Crystal & Space group & Case & Theory & Remark & ²⁷Al Fermi contact coupling A_iso [MHz] & ²⁷Al anisotropic hyperfine constant b (A∥ = a + 2b) [MHz] \\
\hline
AlN & - & lithium–zinc defect pair (Li(Al)–Zn(Al)), charge 0, spin 3/2, about Cs symmetry, nucleus: Al with 4 N at 1.87 to 1.89 Å, 1.89 Å from the atom with the most spin, mean of 2 alike, the higher in isotropic coupling's size of 2 such & r2SCAN on HSE06 geometries & the isotropic part lacks core polarization & -9.03 & 0.30 \\
α-Al2O3 & R-3c & technetium incorporated on the aluminum sublattice, charge +1, spin 3/2, about C3 symmetry, nucleus: Al with 6 O at 1.82 to 2.05 Å, 2.72 Å from the atom with the most spin & DD-PBE0 on HSE06 geometries & the isotropic part lacks core polarization & 0.09 & 0.76 \\